At the r2SCAN level, the point defect Sn_Ge in WGeSi in I4mm (1 in 9) shows a near-Fermi-level density of states (DOS, window half-width ≈ 0.4 eV) of 0.156 states/eV per atom. According to rVV10, the point defect Bi_Sr in Sr2TiTaO6 in P4/mmm (25% Bi) has a near-Fermi-level density of states (DOS, window half-width ≈ 0.4 eV) of 0.358 states/eV per atom.